First-principles data

1. famatinite-type In0.75Ga0.25As: DFT (r2SCAN) V/N 27.0 Å³ per atom
2. NiAu4Ag (P4/mmm): DFT (r2SCAN) ΔE_f 0.01 eV/atom
3. vanadium dioxide(R), at 4.5 GPa: DFT (LDA) DOS near E_F (about ±0.2 eV) 0.540 states/eV per atom, spin polarization ratio near the Fermi energy 58.14 %, largest on-site spin moment 1.003 μB
4. ordered Hf1.5Ti0.5BiP (P3m1): PET-OMAD-S (machine-learned potential) minimum optical phonon frequency ω_min at the Γ point (imaginary modes negative) 67.67 cm-1
5. Ca5VO6 (C2/m): hybrid DFT (HSE06) (remark: not the ground state) V/N 13.1 Å³ per atom
6. D022 TaPd3: PET-MAD-S 1.6 (machine-learned potential) minimum optical phonon frequency ω_min at the Γ point (imaginary modes negative) 119.3 cm-1
7. ordered YCl1.5I1.5 (P-6): DFT (PBEsol) static k value 11.3
8. SnPbGe2Si2 (P-1): DFT (PBEsol) Hill shear modulus 32.12 GPa, Young's modulus (Voigt–Reuss–Hill average) 81.24 GPa, highest phonon frequency at q = 0 for the cell used in the calculation 409.7 cm-1, energy relative to the composition-weighted average of SnGeSi and PbGeSi in their C2/m forms 5.251 meV/atom, Voigt-Reuss-Hill Poisson ratio ν_VRH 0.265, isotropic aggregate V_P 4.231 km s⁻¹
9. Al5PAs3Sb (R3m): hybrid DFT (HSE06) calculated direct band gap 1.509 eV
10. copper germanium sulfide (Imm2), -2.25% strain applied along the [010] axis: DFT (r2SCAN) minimum optical phonon frequency ω_min at the Γ point (imaginary modes negative) 68.19 cm-1
11. Ta3V (Cmcm): HISS DOS near E_F (about ±0.2 eV) 1.090 states/eV per atom
12. Mo8CuAg (P-1): EAM (force field) bulk elastic modulus 191 GPa
13. Ga2NP (R3m), uniaxially strained by +2% along [1-100], zero transverse strain: TASK DOS near E_F (about ±0.2 eV) 0.038 states/eV per atom
14. NaZnSH (R-3m): DFT (PBEsol) V/N 16.3 Å³ per atom
15. Mg2HfZr7Zn2 (I4mm), +3% uniaxial strain along [001]: DFT (r2SCAN) mean lateral strain ε_lat -1.170 %
16. Pb3In2O5Se (P4/mmm): DFT (r2SCAN) minimum optical phonon frequency ω_min at the Γ point (imaginary modes negative) -153.5 cm-1
17. MoWIrNi (Fmmm): MACE-MPA-0 (machine-learned potential) ΔE_f -0.13 eV/atom
18. Na2MgSiS4 (I-42m): hybrid DFT (HSE06) calculated direct band gap 4.574 eV
19. InGaAlP3 (P3m1): DFT (LDA) calculated direct band gap 0.980 eV
20. Al4N3P (P3m1), at 9 GPa: r²SCAN+rVV10 DOS near E_F (about ±0.2 eV) 0.038 states/eV per atom
21. strontium orthoplumbate (Cmce): TASK (remark: doubtful) hole eff. mass (directional harmonic avg.) 0.746 mₑ
22. Rh3CuIn4 (P4/mmm): DFT (r2SCAN) (remark: without LO-TO splitting) highest-frequency Γ mode without LO–TO splitting 188 cm-1
23. ZnGeSe3 (R-3): DFT (PBEsol) calculated energy gap 0.00 eV
24. GaAl5P6 (P-4m2): GW (G₀W₀@HSE06) calculated energy gap 2.48 eV
25. CaSn3Se4 (Pm-3m): SCAN+rVV10 ΔE_f -0.86 eV/atom
26. Mo4S7Se (Cm): r²SCAN+D3(BJ) ΔE_f -1.03 eV/atom
27. NaScS2O8 (P-3m1): HSE06+BSE electron–hole binding energy of the lowest direct excitonic state 1.312 eV, lowest bright exciton energy 5.100 eV, n_BSE(589 nm) 1.744 [observed: NaScS2O8 (β): refractive index 1.569 (single crystal, at 589 nm, greatest principal value)]
28. Na4RaP2 (R-3m): PET-MAD-S 1.6+D3(BJ) (machine-learned potential) Hill shear modulus 22.53 GPa, Young's modulus (Voigt–Reuss–Hill average) 55.03 GPa, elastic modulus C11 70.57 GPa, elastic modulus C12 21.97 GPa, elastic modulus C13 11.24 GPa, elastic modulus C33 67.07 GPa
29. Hf3ZrCN3 (P3m1): PET-OMat-S (machine-learned potential) (remark: without LO-TO splitting) highest-frequency Γ mode without LO–TO splitting 674 cm-1
30. Sc2ZrAlN (P4/mmm): DFT (r2SCAN) DOS near E_F (about ±0.2 eV) 0.498 states/eV per atom, directionally averaged bare plasma frequency 3.768 eV, ω_p (basal plane) 3.509 eV, c-axis Drude plasma frequency 4.238 eV, ρ × λ (directional average) 15.54 10⁻¹⁶ Ω m², basal-plane ρλ 17.39 10⁻¹⁶ Ω m²
31. NbSnS2Se2 (P-3m1): rVV10 DOS near E_F (about ±0.2 eV) 0.412 states/eV per atom
32. NaLi2MoF6 (R-3), +1.5% strain applied along the [0001] axis: mBJ magnetic moment per atom 0.30 μB/atom